Compound; Symmetry; Case; Functional; Remark; Result; expt.
Hf5CoZn4; P4/mmm; (110) surface, 6.8 Å film; HSE06 hybrid DFT; -; density of states within about 0.2 eV of the Fermi level 0.553 states/eV per atom; -
ordered NbWS3.5Te0.5; P1, #1; V_S⁰ (site 1 of 7), 24-site supercell; MVS; -; density of states within about 0.4 eV of the Fermi level 0.316 states/eV per atom; -
PuNTe; P4/nmm, #129; -; DFT-LDA; -; "density of states within about 0.4 eV of the Fermi level 1.849 states/eV per atom; spin polarisation near the Fermi level 71.86 %; largest spin moment on one atom 3.526 μB"; -
Ta5Nb2N7; P-6m2, #187; W_Nb, doped with 16.7% tungsten; BEEF-vdW; -; computed gap between filled and empty levels 0.000 eV; -
RbKLu2P2O; I4mm, #107; -; SCAN+rVV10; -; computed band gap 0.36 eV; -
Pt7Ag5; Cm, #8; Fe_Pt (site 5 of 7), 1 in every 21 substituted; r2SCAN meta-GGA; -; substitution energy -0.41 eV; -
TiCoSi; P-62m, #189; Ag_Co, 1 in every 9 substituted; DFT (PBEsol); -; substitution energy 1.74 eV; -
FeRh5Pt4 (101); P4/mmm, #123; 10.7-Å-thick slab; PET-OMat-S (machine-learned potential); not the ground state; surface energy 2.17 J/m²; -
14H-PbI2; P3m1, #156; atomically thin sheet, 1 monolayer; r2SCAN+rVV10; -; ionization energy 6.62 eV; -
ordered Cd0.2Zn0.8Te (100); I-4, #82; 9.7-Å-thick slab; HSE06 hybrid DFT; -; computed smallest direct gap 2.147 eV; -
Pb2Bi2S3Po2; P-3m1, #164; Po_i⁰, 36-site supercell; rVV10; doubtful; "net spin moment of the cell 0.444 μB; largest spin moment on one atom 0.129 μB"; -
Mg2Zn5STe6; R3m; neutral S-on-Te antisite (site 1 of 6), 42-atom cell, from the pure elements; HSE06 hybrid DFT; doubtful: the cells may differ in a second way, such as a distortion that only some of them made, so their differences needn't come from the stated change; formation energy -1.13 eV; -
ScTe2 (001); Immm, #71; 13.5-Å-thick slab; PET-OMAD-S (machine-learned potential); -; surface energy 1.26 J/m²; -
Ru2ZnAl3; P4/mmm; Ag substituting for Zn, 1 in 4; SevenNet-0 (machine-learned potential); -; substitution energy -0.05 eV; -
La3CoGa3Sn2 (10-10); P-62m, #189; 12.8-Å-thick slab; r2SCAN meta-GGA; -; "mean distance to the nearest neighbour 2.691 Å; distance between the film's outermost nuclei 11.09 Å; shortest distance between two atoms 2.512 Å"; -
BaAgP; P63/mmc; -; HSE06 hybrid DFT; -; computed smallest direct gap 1.097 eV; -
Ni2ZrSnO6; R3, #146; Zr_Ni⁰ (site 1 of 2), 40-site supercell; PBEsol+DMFT; not the ground state; "largest lasting moment of a d shell in the paramagnet 1.909 μB; largest instantaneous moment of a d shell 1.940 μB"; -
ordered Mg0.5Zn0.5La2; P4/mmm, #123; -; r2SCAN meta-GGA; -; density of states within about 0.4 eV of the Fermi level 1.157 states/eV per atom; -
Y4NbN5 (110); I4, #79; 15.8-Å-thick slab; r2SCAN+SOC; -; work function 2.43 eV; -
NiGa2Al; P2_1/m, #11; V_Al⁰, 24-atom supercell, referenced to the pure elements; r2SCAN-L; doubtful: it includes the strain energy of another functional's geometry; formation energy 0.65 eV; -
4H(a)-TaSe2; -; atomically thin sheet, 4L; HSE06+D3(BJ); -; computed band gap 0.00 eV; bulk TaSe2 (phase not stated): band gap 0 eV (a metal, no gap)
CuHfNS; R-3m; (11-20) surface, 5.4 Å film; r2SCAN+D3(BJ)-ATM; -; ionization energy 4.94 eV; -
BaAu2AgGa; I-4m2; (100) surface, 4.4 Å film; HSE06 hybrid DFT; -; computed band gap 0.00 eV; -
TaMo3Se4S2Te2; Cm, #8; -; HSE06+D3(BJ); -; density of states within about 0.4 eV of the Fermi level 0.253 states/eV per atom; -
SrCaAu3Ag; C2, #5; -; DFT (PBEsol); doubtful: the cell and its end members may not have kept one structure; energy of mixing from Sr2Au3Ag and Ca2Au3Ag in the Fmmm structure 4.041 meV/atom; -
perovskite YGaO3; Pnma; Hf substituting for Y, 1 in 8; r2SCAN+rVV10; -; "computed widest gap near the Fermi level 4.537 eV; computed gap between filled and empty levels 0.000 eV"; -
CaPS3; R-3, #148; atomically thin sheet, 4L; HSE06+D3; -; computed band gap 3.94 eV; -
AgZnGaTe3; P1, #1; -; HSE06 hybrid DFT; -; computed band gap 0.90 eV; -
Zr2CrN3 (010); Immm, #71; 6.7-Å-thick slab; HSE06 hybrid DFT; -; magnetic moment 0.50 μB per atom; -
TiAl2 (10-10); P6_3/mmc, #194; 13.2-Å-thick slab; HSE06 hybrid DFT; -; computed band gap 0.00 eV; -
Sc5AsSe5 (100); C2/m, #12; 11.4-Å-thick slab; DFT (PBEsol); -; density of states within about 0.2 eV of the Fermi level 0.513 states/eV per atom; -
Sr4NiO6; R-3c; neutral Ni vacancy, 44-atom cell; PBEsol+U; -; "net spin moment of the cell 4 μB; largest spin moment on one atom 0.430 μB"; -